First-principles data

[DFT-HSE06] 4H-SiC [P63mc], P on Si's site next to a vacancy of Si, 4H polytype, charge -1, spin 1, on the hexagonal site of Si and the quasi-cubic site of Si, about Cs symmetry, nucleus: C with 3 Si at 1.82 to 1.83 Å, with the most spin, mean of 2 alike: carbon-13 contact hyperfine coupling = 61.4 MHz, b(¹³C) (where A∥ = a + 2b) = 24.9 MHz, Voronoi spin population of the atom = 0.573 electrons, s-orbital spin population in the atom's PAW sphere = 0.027 electrons, integrated p spin density inside the atomic PAW sphere = 0.286 electrons
[r2SCAN-D4//ωB97X-D3(BJ)] the gas-phase dissociative electron attachment e⁻ + SbH2(tBu) → SbH2 + tBu⁻ (remark: not checked against measurements): thermochemical onset at 0 K = 2.00 eV
[HSE06 on r2SCAN+rVV10 geometries] planar-constrained hexagonal h-GaN with 4.17% of the cations replaced by Ca and 2.08% by Nb, fully relaxed, single Ga45Ca2NbN48 SQS (remark: not checked against measurements): energy relative to the wurtzite-type (B4) structure = 427.4 meV per formula unit
[HSE06 (relaxed in HSE06) + transition-state theory with r2SCAN prefactors] V_O defect in amorphous Ga-Zn oxide, Ga/Zn = 2/1, independent structural model 6 with 168 atoms (remark: a learned potential made the glass; not checked against measurements): log10 D (cm²/s) at 100 °C, q = +2 = -16.9, log10 D (cm²/s) at 200 °C, q = +2 = -13.7, log10 D (cm²/s) at 300 °C, q = +2 = -11.6, log10 D (cm²/s) at 400 °C, q = +2 = -10.1
[DFT-r2SCAN] AlN [P6_3mc, #186], WZ phase, relaxed [2-1-10] tensile test, constant P = −2 GPa, σ and ε referenced to the hydrostatic state: [0001] lateral strain at a longitudinal tensile strain of 1% = -0.2 %, [0001] lateral strain at a longitudinal tensile strain of 2.5% = -0.5 %, [0001] lateral strain at a longitudinal tensile strain of 5% = -1.0 %, [0001] lateral strain at a longitudinal tensile strain of 7.5% = -1.6 %, [0001] lateral strain at a longitudinal tensile strain of 10% = -2.3 %, [0001] lateral strain at a longitudinal tensile strain of 12.5% = -3.1 %
[r2SCAN on r2SCAN+rVV10 geometries] fluorinated wurtzite ZnO(10-10), with 11.9 F per nm², surface Zn atom (bonded to 2 O and 2 F; 1.2 Å below the surface's top heavy atom; one of 4 alike) (remark: the surface is metastable, as it has a lower form): atoms-in-molecules (AIM) charge on Zn in the ground state = 1.39 e, Bader charge of Zn with the core hole (hole charge included) = 1.99 e
[transition-state theory on PBEsol with r2SCAN+rVV10's prefactor] single copper adatom on the fluorine-terminated (111) surface of silicon (one fluorine atom per top-layer atom) (remark: the same calculation in r2SCAN+rVV10 missed its lab check on barriers; the adatom is metastable, as it's lower once it enters or rearranges the surface; an idealized termination; only a scale, as the barrier is under 3 kT): adatom hop rate per path along the easy diffusion direction at 25 °C = 1e+12 s⁻¹, adatom hop rate per path along the easy diffusion direction at 100 °C = 1.2e+12 s⁻¹, adatom hop rate per path along the easy diffusion direction at 250 °C = 1.4e+12 s⁻¹, adatom hop rate per path along the easy diffusion direction at 400 °C = 1.5e+12 s⁻¹
[DFT-r2SCAN] amorphous InGaZnO_x (In/Ga/Zn molar ratio 1/1/2), In atom (neighbours O at 2.03, 2.05 and 2.05 Å; H at 1.81 Å; nearest metal Zn at 3.10 Å; 1.81 Å from the defect) at an O vacancy holding one H (charge +1; as H on metal; the missing O was bonded to 1 In, 1 Ga and 2 Zn; nearest metals In at 2.0 Å, Zn at 2.3 Å, Zn at 2.4 Å, Ga at 2.7 Å and Zn at 3.5 Å) (remark: such values missed their lab check, which had only other elements; a learned potential made the glass; includes a lasting rearrangement of the glass): quadrupole coupling constant C_Q of ¹¹⁵In = 121 MHz, asymmetry parameter η of the electric field gradient tensor = 0.86
[r2SCAN with semicore states] amorphous InGaZnO_x (In/Ga/Zn molar ratio 10/1/1), O atom (bonded to 4 In at 2.13 to 2.38 Å), defect-free quenched configuration #2 (remark: such values missed their lab check; a learned potential made the glass): ¹⁷O C_Q = -2.60 MHz
[transition-state theory on PBE0-D3(BJ)] the gas-phase reaction ZnH(NEtMe) → ZnH(NHMe) + C2H4 (remark: not checked against measurements): log10 of the first-order rate coefficient at the high-pressure limit, in s⁻¹, at 200 °C = -15.8, log10 of the first-order rate coefficient at the high-pressure limit, in s⁻¹, at 300 °C = -10.6, log10 of the first-order rate coefficient at the high-pressure limit, in s⁻¹, at 400 °C = -7.0
[harmonic transition-state theory on r2SCAN+rVV10//rev-vdW-DF2] the reaction CH2NH2* → CHNH2* + H* on Si-terminated Mo3Si(110) (remark: the same calculation in rev-vdW-DF2 missed its lab check on barriers): lg(k_fwd/s⁻¹) at 200 °C = 3.3, lg(k_fwd/s⁻¹) at 300 °C = 4.9, lg(k_fwd/s⁻¹) at 400 °C = 6.1, log₁₀(k_−1/s⁻¹), reverse step, per site with θ = 1 for each reacting adsorbate, T = 300 °C = 9.2
[ωB97M-V/SMD//B3LYP-D4] the aqueous cleavage of the Si-Ge bond of SiH2(OH)-Ge(SiH3)3 (a cluster model of SiGe) by OH⁻, 3 further explicit waters, etchant at 1 mol/L, direct path with no adduct (remark: this method missed its lab check): electronic energy ΔE of the prereaction complex referenced to the free reactants = -81.9 kJ/mol, electronic energy of the first transition state relative to the separated reactants (Si-O forms, Si-Ge breaks and H transfer) = -24.3 kJ/mol, electronic energy of the intermediate (bond cleaved, new group on the center) relative to the separated reactants = -137.1 kJ/mol, second-step (H transfer) transition-state electronic energy relative to the reactants at infinite separation = -85.5 kJ/mol, electronic energy of the exit-channel complex relative to the separated-reactant asymptote = -148.7 kJ/mol
[DLPNO-CCSD(T)/CBS//B3LYP-D4 plus ωB97M-V/SMD solvation] H3O⁺-mediated Si–N hydrolysis in the SiN_x cluster model Si(NHSiH3)2(NH2)-NH2 in aqueous acid, microsolvated by 3 extra waters, 1 mol/L etchant, associative route (remark: this method missed its lab check; in ωB97M-V/SMD it lies below a neighboring minimum, so is no barrier from that side): ΔG‡(TS2, H transfer) measured from the separated reactants at 25 °C = 3.6 kJ/mol
[DFT-HSE06] zinc-blende Si0.5Ge0.5, vacancy–F complex (V_{Ge}–F_{i}), an ordered alloy, charge -1, spin 1, about Cs symmetry, nucleus: F with 1 Si at 1.63 Å, part of the defect, 2.84 Å from the atom with the most spin (remark: rough, as it's sensitive to the k-mesh; in a test radical the isotropic part was over 25% off the all-electron value): a_iso(¹⁹F) = -4.13 MHz, ¹⁹F dipolar hyperfine coupling T (A∥ = A_iso + 2T) = -5.83 MHz
[scalar-relativistic LDA] two-atom system of uncharged K and Tl in free space, lowest electronic state found, relative to the separated-atom limit (remark: not checked against measurements): interaction energy at a separation of 0.7 Å = 712.0 eV, interaction energy at a separation of 0.8 Å = 429.8 eV, interaction energy at a separation of 0.9 Å = 269.8 eV
[HISS] sapphire (Al2O3), interstitial Co (Co_{i}), μ_tot(q = 0) = 1 μB, μ_tot(q = -1) = 0 μB (remark: one charge is never the lowest (negative U); this method missed its lab check): (0/−1) defect level above the top of the valence band = 8.19 eV, (0/−1) defect level below the bottom of the conduction band = 1.26 eV
[PBEsol on HSE06 geometries] SiO2 on Si(001) under 1.5% biaxial tension, model's 10 Si atoms bonded to two O and two Si in the Si in a stack (remark: atoms' shifts narrowly missed their lab check; one small model of the interface; the frozen core made Si's shifts 12% too large in test molecules): mean initial-state Si 2p binding energy shift relative to the average in the Si interior = 0.95 eV, lower end of the range of initial-state Si 2p binding energy shifts from the average line inside the Si = 0.60 eV, maximum initial-state Si 2p core-level shift relative to the mean line inside the Si = 1.23 eV
[LAK on r2SCAN geometries] amorphous InGaZnO4 (cooled at 270 K/ps), O atom (bonded to 1 In and 2 Ga; 3.90 Å from the defect) at an O vacancy holding one H (charge -1; as H on metal; the missing O was bonded to 1 In and 3 Zn; nearest metals In at 1.6 Å, In at 1.8 Å, Zn at 2.0 Å, Zn at 3.6 Å and In at 3.9 Å) (remark: such values missed their lab check; a learned potential made the glass; metals trap two of the electrons, and in HSE06 such forms are almost never as stable as charge +1; includes a lasting rearrangement of the glass): ¹⁷O C_Q = 5.15 MHz
[DFT-r2SCAN] β-Si3N4, Cr diffusing interstitially, path: the lowest for long-range travel along one line, charge +1 (remark: the supercell may bias an open shell's anisotropy; not checked against measurements): ΔP_min, lowest principal value of the transition-state elastic dipole tensor less the orientational average of the ground-state one (P > 0 for expansion) = -0.7 eV, intermediate principal value of the saddle-point elastic dipole tensor relative to the orientation-averaged ground state (positive = expansive) = 0.5 eV, ΔP_max, largest principal elastic dipole of the transition state after subtracting the orientation-averaged ground-state dipole (positive for dilatation of the crystal) = 0.5 eV
[PBEsol on r2SCAN+rVV10 geometries] substrate-free ZrO2 film with a thickness of 8 cation layers, cut parallel to the (101) plane of the polar Pca21 crystal, c as the polar axis, negative surface decorated with H⁺ and positive surface with OH⁻, 1 of each per 1×2 cell of area 74 Å² (remark: not checked against measurements; sensitive to the arrangement of H): E_vac(P+ face) − E_vac(P− face) = -0.77 eV
[DFT-r2SCAN] S on W sites at the (211) twin boundary in C11b WSi2, 0.85 nm² per solute atom (remark: not checked against measurements; the solute relaxes over 1 Å off that site): lowest segregation energy, referenced to a substitutional site in bulk WSi2 (negative values favour segregation) = -2.35 eV
[HSE06+rVV10 on r2SCAN+rVV10 geometries] single antimony atom on free-standing graphene with a V6 hexavacancy (one ring) (remark: not checked against measurements; the saddle is unconfirmed; leaving the opening costs more; this method shows no barrier at that structure): cross-layer diffusion barrier starting at the landing site = -0.01 eV
[RPBE//rev-vdW-DF2] surface reaction CH2F2_ads → CHF2_ads + H_ads on single-crystal Ir(211) (remark: the reactant is unbound in this method, so this means little): activation energy from the adsorbed reactant = 0.46 eV
[DD-RSH-CAM] ordered Ga0.125Al0.875N [Cm, #8], Fe atom occupying an Al lattice site (Fe_{Al}), ordered-alloy cell, site 2a, N coordination number 4, mean interatomic distance to these N atoms 1.90 Å (remark: this method missed its lab check on levels): ZPL energy for hole capture by the -1 charge state = 4.08 eV, Franck–Condon shift for hole capture at charge -1 = 0.79 eV, ⟨ħω⟩ (h⁺ capture, initial q = -1) = 85 meV, lower bound on the HR factor for hole capture at charge -1 = 9.3, classical NMP hole-capture barrier (initial charge state -1) = 3.42 eV, PL peak position for radiative hole capture by the -1 charge state = 3.29 eV
[HSE06-D3//r2SCAN+rVV10] SiPh(OMe)3 adsorbed on dried amorphous SiO2, with strained, exposed Si and 1.4 free OH per nm², coverage 0.69 per nm², reacted: split into SiC8H11O2 (on O) and CH3O (on Si), 1 Si-O bond opened (remark: the same calculation in r2SCAN+rVV10 missed its lab check; one small patch, and a learned potential made the glass; the surface is metastable, as it has a lower form; other products may be lower): reactive chemisorption energy, gas-phase reference (negative = exothermic) = -2.34 eV
[HSE06 on r2SCAN geometries] amorphous In-Zn mixed oxide with a molar In-to-Zn ratio of 1:1, O atom (neighbours Zn at 1.93 Å (which has 3 O), Zn at 1.97 Å (4 O), Zn at 1.97 Å (4 O), In at 2.30 Å (6 O); 3.16 Å from the defect) at an O vacancy (charge +1; the missing O was bonded to 2 In and 3 Zn; nearest metals Zn at 1.9 Å, In at 2.2 Å, Zn at 2.4 Å, Zn at 2.6 Å and In at 2.6 Å) (remark: not checked against measurements; a learned potential made the glass; it may ionize in a larger cell; this form is never the stable one in HSE06): A_iso(¹⁷O) = -33.8 MHz, principal ¹⁷O HFCC (smallest in magnitude) = -25.1 MHz, intermediate-magnitude principal value of the ¹⁷O hyperfine tensor = -25.3 MHz, principal ¹⁷O hyperfine coupling constant of largest magnitude = -51.0 MHz
[r2SCAN+rVV10] wz-GaN with a cation-site Nd concentration of 25%, fully relaxed, single Ga36Nd12N48 SQS: theoretical density = 6.469 g cm⁻³, effective polar phonon frequency perpendicular to the c axis = 461 cm-1, effective polar phonon frequency along c = 412 cm-1
[rev-vdW-DF2] RhCl(PF3)2* dissociation into RhCl(PF3)* and PF3* on Si-precovered Rh(111) (10.2 Si/nm²), slab cell with a surface area of 1.57 nm² (remark: this method missed its lab check on clean surfaces' barriers; an adsorbed state may be short-lived; it may split as it lands; the surface itself rearranges; only an estimate, as no saddle converged): activation energy from the adsorbed reactant = 0.53 eV
[ωB97M-V//PBE0-D3(BJ)] gas-phase reaction Mg(OEt)2 → Mg(OH)(OEt) + C2H4 (remark: not checked against measurements): H_TS − H_reactants at 298 K, single step = 257.5 kJ/mol, activation Gibbs energy ΔG‡ at 298 K and 1 bar for a single step = 257 kJ/mol, activation Gibbs energy ΔG‡ at 500 K and 1 bar for a single step = 256 kJ/mol, activation Gibbs energy ΔG‡ at 700 K and 1 bar for a single step = 254 kJ/mol
[PBEsol on rescaled r2SCAN geometries] MoP [P-6m2], free-standing 0.59 nm diameter [0001] nanowire, 6 atoms per repeat, as Mo3P3, 300 K, current along the wire (remark: not checked against measurements; very sensitive to the Fermi level): ballistic conductance G_b with E_F shifted by -0.2 eV = 1.00 G₀, ballistic conductance G_b with E_F shifted by -0.1 eV = 1.00 G₀, ballistic conductance G_b with E_F shifted by +0.1 eV = 2.06 G₀, ballistic conductance G_b with E_F shifted by +0.2 eV = 2.19 G₀
[r2SCAN-D4//rev-vdW-DF2] solid C8H24GeN4O4 (SMILES CN(C)[O][Ge]([O]N(C)C)([O]N(C)C)[O]N(C)C), molecular crystal, SG P-1, 2 f.u./primitive cell (remark: the same calculation in rev-vdW-DF2 missed its lab check on differences between like compounds): electronic sublimation energy (no vibrational corrections) = 103.2 kJ/mol, Δ_subH at 298 K (approximated by static Δ_subE − 2RT) = 98.2 kJ/mol, D4 contribution to ΔE_sub (static) = 61.3 kJ/mol
[RPBE] a regular Hf-O bond near the interface of amorphous HfO2 on amorphous In3GaZn2O8, 1.7 Å into the amorphous HfO2 from interface 2, total charge 0, reaction: Hf-O + H2 → Hf-H + H-O (remark: one path at one site in one model; not checked against measurements): forward activation energy = 1.04 eV, reverse reaction barrier = 0.46 eV, reaction energy, ΔE = 0.58 eV